First-principles data

According to r²SCAN+rVV10, the reaction B-O + HBr → B-Br + H-O of one molecule with one B-O bond in borophosphosilicate glass (Si₂₈B₆P₄O₇₅, B:P:Si = 3:2:14) (at one 1.36 Å bond picked as typical, with the attacked B bonded to 3 O, and the leaving O to 1 B and 1 Si at an angle of 137° to the bond) (remark: the glass is a bond-switching model) has a computed Eg (Γ point, unreacted cell without the molecule) of 5.71 eV and a computed Γ-point band gap of the supercell in the pre-reaction complex of 5.79 eV.

At the r²SCAN+rVV10 level, the reaction Si-O + HF → Si-F + H-O of one molecule with one Si-O bond in a-Na₂Si₂O₅ (at one 1.67 Å bond picked as typical, with the attacked Si bonded to 4 O, and the leaving O to 2 Si at an angle of 128° to the bond) (remark: a learned potential made the glass; the highest of 2 saddles) shows a computed E_LUMO − E_HOMO at Γ for the TS cell of 3.75 eV.

At the PBE0-D3(BJ) on r²SCAN+rVV10 geometries level, the reaction Ga-O + HBr → Ga-Br + H-O of one molecule with one Ga-O bond in a-Ga₂O₃ (at one 1.84 Å bond picked as typical, with the attacked Ga bonded to 4 O, and the leaving O to 3 Ga at angles of 114° and 114° to the bond) (remark: a learned potential made the glass) shows a computed Eg (Γ point, unreacted cell without the molecule) of 4.52 eV.

At the r²SCAN+rVV10 level, the reaction Si-H + HCl → Si-Cl + H2 of one molecule with one Si-H bond in hydrogenated amorphous silicon, with 10% H (modelled as H12Si108) (at one 1.49 Å bond picked for a low transition state, with the attacked Si bonded to H at 1.49, Si at 2.34, Si at 2.36 and Si at 2.37 Å, and the leaving H to 1 Si) (remark: a learned potential made the glass) shows a computed Eg (Γ point, unreacted cell without the molecule) of 1.25 eV, a computed Γ-point band gap of the supercell in the pre-reaction complex of 1.25 eV and a computed Γ-point band gap of the product supercell of 1.24 eV.

At the PBE0-D3(BJ) on r²SCAN+rVV10 geometries level, the reaction Zn-O + H2S → Zn-SH + H-O of one molecule with one Zn-O bond in a-InGaZnO₄ (at one 2.01 Å bond picked as typical, with the attacked Zn bonded to 4 O, and the leaving O to 2 Zn and 2 In at angles of 107°, 118° and 127° to the bond) (remark: a learned potential made the glass) shows a computed Eg (Γ point, unreacted cell without the molecule) of 3.42 eV.

At the PBE0-D3(BJ) on r²SCAN+rVV10 geometries level, the reaction Si-H + H2 → Si-H + H2 of one molecule with one Si-H bond in amorphous hydrogenated silicon-rich nitride (SiN:H) with 13 atomic percent hydrogen (simulation cell Si₅₂N₅₆H₁₆) (at one 1.5 Å bond picked for a low transition state, with the attacked Si bonded to 1 H, 1 N and 2 Si, and the leaving H to 1 Si) (remark: the glass is a bond-switching model; the search may have missed a lower form) shows a computed Γ-point band gap of the product supercell of 4.09 eV.

According to PBE0-D3(BJ) on r²SCAN+rVV10 geometries, the reaction Si-C + HCl → Si-Cl + H-C of one molecule with one Si-C bond in amorphous SiOC (9 at.% C, no H, modeled as Si₄₂C₁₀O₆₄) (at one 1.89 Å bond picked as typical, with the attacked Si bonded to 3 O and 1 C, and the leaving C to 4 Si at angles of 107°, 114° and 117° to the bond) (remark: the glass is a bond-switching model) has a computed Eg (Γ point, unreacted cell without the molecule) of 7.16 eV, a computed Γ-point band gap of the supercell in the pre-reaction complex of 7.20 eV, a computed E_LUMO − E_HOMO at Γ for the TS cell of 6.36 eV and a computed Γ-point band gap of the product supercell of 7.17 eV.

According to PBE0-D3(BJ) on r²SCAN+rVV10 geometries, the reaction Nb-O + H2S → Nb-SH + H-O of one molecule with one Nb-O bond in amorphous Nb2O5 (at one 3.39 Å bond picked for a low transition state, with the attacked Nb bonded to 5 O, and the leaving O to 2 Nb at angles of 113° and 134° to the bond) (remark: a learned potential made the glass; the attacked bond doesn't fully break; a higher saddle may lie on the way) has a computed E_LUMO − E_HOMO at Γ for the TS cell of 4.29 eV.

At the PBE0-D3(BJ) on r²SCAN+rVV10 geometries level, the reaction Ti-O + HCl → Ti-Cl + H-O of one molecule with one Ti-O bond in a-TiO₂ (at one 2.03 Å bond picked as typical, with the attacked Ti bonded to 6 O, and the leaving O to 3 Ti at angles of 107° and 118° to the bond) (remark: a learned potential made the glass) shows a computed Eg (Γ point, unreacted cell without the molecule) of 4.96 eV.

According to r²SCAN+rVV10, the reaction Si-O + HBr → Si-Br + H-O of one molecule with one Si-O bond in Si₄₀O₇₀ model of amorphous SiOₓ with x = 1.75 (at one 1.63 Å bond picked as typical, with the attacked Si bonded to 4 O, and the leaving O to 2 Si at an angle of 137° to the bond) (remark: the glass is a bond-switching model) has a computed Eg (Γ point, unreacted cell without the molecule) of 4.81 eV, a computed Γ-point band gap of the supercell in the pre-reaction complex of 4.82 eV, a computed E_LUMO − E_HOMO at Γ for the TS cell of 4.53 eV and a computed Γ-point band gap of the product supercell of 4.80 eV.

At the PBE0-D3(BJ) on r²SCAN+rVV10 geometries level, the reaction Sr-O + NH3 → Sr-NH2 + H-O of one molecule with one Sr-O bond in amorphous SrTiO3 (at one 2.79 Å bond picked as typical, with the attacked Sr bonded to 8 O, and the leaving O to 3 Ti and 2 Sr at angles of 75°, 83°, 88° and 161° to the bond) (remark: a learned potential made the glass; the attacked bond doesn't fully break) shows a computed E_LUMO − E_HOMO at Γ for the TS cell of 5.47 eV and a computed Γ-point band gap of the product supercell of 5.05 eV.

According to PBE0-D3(BJ) on r²SCAN+rVV10 geometries, the reaction Si-CH3 + H2S → Si-SH + CH4 of one molecule with one Si-CH3 bond in OSG (SiCOH) with one methyl group per three Si atoms (modeled as Si₃₀C₁₀O₅₅H₃₀) (at one 1.84 Å bond picked for a low transition state, with the attacked Si bonded to 3 O and 1 C, and the leaving C to 3 H and 1 Si at angles of 111°, 111° and 111° to the bond) (remark: the glass is a bond-switching model) has a computed Eg (Γ point, unreacted cell without the molecule) of 7.95 eV, a computed Γ-point band gap of the supercell in the pre-reaction complex of 6.59 eV, a computed E_LUMO − E_HOMO at Γ for the TS cell of 5.70 eV and a computed Γ-point band gap of the product supercell of 6.64 eV.